We ran scalar-relativistic r²SCAN on the isolated neutral W–Au diatomic system (lowest-energy state found, μ > 0 for Au(δ+) polarity) and found that its dipole moment (0.45 Å apart) is -1.72 D, its dipole moment (0.5 Å apart) is -1.95 D, its dipole moment (0.6 Å apart) is -3.18 D, its dipole moment (0.7 Å apart) is -2.15 D, its dipole moment (0.8 Å apart) is -1.40 D and its dipole moment (0.9 Å apart) is -1.13 D. We ran PBE0-D3(BJ) on gaseous Bi(nPr)3 and found that its dipole moment is 0.14 D, its HOMO energy is -6.27 eV, its computed HOMO-LUMO gap is 6.07 eV, its zero-point energy is 735.1 kJ/mol, its standard entropy at 298 K is 529 J/(mol K) and its harmonic wavenumber of the strongest infrared band is 3115 cm-1. When gaseous WO(NH2NH)F3 is calculated with ωB97X-D3(BJ), the dipole moment is 6.48 D. When the isolated neutral Ge–Sr diatomic system (lowest-energy state found, μ > 0 for Sr(δ+) polarity) is calculated with scalar-relativistic r²SCAN, the dipole moment (1.3 Å apart) is 6.31 D, the dipole moment (1.4 Å apart) is 6.55 D, the dipole moment (1.5 Å apart) is 6.80 D, the dipole moment (1.6 Å apart) is 7.05 D, the dipole moment (1.8 Å apart) is 7.62 D and the dipole moment (2 Å apart) is 8.35 D. When gaseous Hf(OSiH3)(CH3)2Cp is calculated with ωB97X-D3(BJ), the dipole moment is 1.68 D. When gaseous ScH (name: scandium monohydride) is calculated with ωB97M-V without VV10//ωB97X-D3(BJ) (remark: a ground state's spin is unsure; spin-contaminated), the dipole moment is 2.32 D. We ran rev-vdW-DF2 on gaseous Ga(C8H19Sb)(tBu)3 (C8H19Sb has SMILES C[CH2][Sb]([CH2]C)[C](C)(C)C) (from the crystal with space group P21/c, 4 formula units per primitive cell) and found that its dipole moment is 4.30 D, its mean Ga-C bond length is 2.057 Å and its mean Ga-Sb bond length is 2.941 Å. When gaseous BCl2(NHMe) is calculated with PBE0-D3(BJ), the dipole moment is 3.02 D, the HOMO energy is -7.96 eV, the computed HOMO-LUMO gap is 7.62 eV, the zero-point energy is 164.2 kJ/mol, the standard entropy at 298 K is 334 J/(mol K) and the harmonic wavenumber of the strongest infrared band is 938 cm-1.